Calculated properties

r2SCAN meta-GGA gives Pt7ZnGa4 in P4mm a volume of 14.7 Å³ per atom.
r2SCAN meta-GGA gives TaRu2Al2 in I4/mmm a net magnetic moment of 0.00 μB per atom.
DD-r2SCANH with spin-orbit coupling gives Bi$_{2}$Cd$_{3}$OF$_{10}$ in C2 a calculated band gap of 5.61 eV.
the study of adsorption in HSE06+D4 (starting from r2SCAN's structures) predicts that a (0001) slab of Ba$_{8}$Ni$_{3}$Ta$_{4}$O$_{24}$ in R$\bar{3}$m (slab: large) has an adsorption energy of OH by HSE06+D4 of 2.09 eV.